Calculations on KLaHfO$_{4}$ (space group P4/nmm) with HSE yield a theoretical band gap of 4.84 eV.